Computed values

According to rSCAN, a two-dimensional (2D) nanosheet of Sn2SSe3 (C2/m) (layer number N = 1) has an ionization potential of 6.3 eV. According to DFT (PBEsol), the (11-20) surface plane of pilsenite (Bi4Te3) (thickness t = 8.9 Å) has an ionization potential of 4.2 eV. At the DFT (PBE) level, a two-dimensional (2D) nanosheet of MoSe2 shows an ionization potential of 5.3 eV. According to DFT (PBE), the (101) surface plane of cassiterite (SnO2) (thickness t = 10.8 Å) has an ionization potential of 7.2 eV. As measured, SnO2 (P42/mnm) has an ionisation energy of 8.6 eV.